According to rigid-ion Morse (force field), orthorhombic Zr2SrBaO6 [Imm2, No. 44] ((010) in-plane biaxial strain of -3%) has a strain energy E_s of 38.29 meV/atom and a direction-averaged in-plane stress σ_ip (positive for tension) of -15.08 GPa.